cubic CaLaNi4 in F-43m / r2SCAN+rVV10 / calculated E_gap 0.0 eV